{"compound": "tellurium in a 3-micron silicon layer with a doping density of 6×10^14 cm^-3", "method": "drift-diffusion with capture rates from HSE06-corrected PBE levels and PBE couplings", "log10 of the dark current [A/cm²]": -18.6}